First-principles data

1. monoclinic Li4HfPtO6 (lithium hafnium platinum oxide) (C2, no. 5): r²SCAN+D3(BJ)-ATM one-third of the trace of the high-frequency dielectric tensor 4.334, orientationally averaged refractive index in the long-wavelength limit 2.082
2. trigonal RbNaZn2As2 (rubidium sodium zinc arsenide) (P-3m1, no. 164), with the lattice vectors of RbNaZn2P2: DFT (PBEsol) (remark: doubtful) one-third of the trace of the high-frequency dielectric tensor 10.71, orientationally averaged refractive index in the long-wavelength limit 3.272
3. tetragonal Cs2Sr2PBi (P4mm, no. 99), under biaxial strain of -1.5% in the (100) plane: DFT (PBEsol) (remark: doubtful) one-third of the trace of the high-frequency dielectric tensor 6.751, orientationally averaged refractive index in the long-wavelength limit 2.598
4. tetragonal NaAlO2 (sodium aluminum dioxide) (I-42d, no. 122), with the lattice vectors of NaGaO2: AK13 one-third of the trace of the high-frequency dielectric tensor 2.264, orientationally averaged refractive index in the long-wavelength limit 1.505, birefringence (ne − no) 0.008; vs measured: unstrained NaAlO2 (Pna21): refractive index = 1.566 (at 589 nm)
5. cubic spinel zinc orthogermanate: r²SCAN+D3(BJ)-ATM one-third of the trace of the high-frequency dielectric tensor 4.111, orientationally averaged refractive index in the long-wavelength limit 2.028, birefringence (ne − no) 0.000; vs measured: Zn2GeO4 (hexagonal, R-3): refractive index = 1.802 (at 589 nm, along c)
6. tetragonal K2NaOBr (P4/mmm, no. 123): GAM (remark: doubtful) one-third of the trace of the high-frequency dielectric tensor 3.042, orientationally averaged refractive index in the long-wavelength limit 1.744
7. rhombohedral RbICl2 (rubidium dichloroiodate) (R-3m, no. 166): DFT-LDA one-third of the trace of the high-frequency dielectric tensor 3.435, orientationally averaged refractive index in the long-wavelength limit 1.853, birefringence (ne − no) 0.497
8. trigonal Ba2ZnF6 (barium zinc fluoride) (P-3m1, no. 164), uniaxial strain ε = -1.5% along [0001]: N12 one-third of the trace of the high-frequency dielectric tensor 2.560, orientationally averaged refractive index in the long-wavelength limit 1.600, birefringence (ne − no) -0.001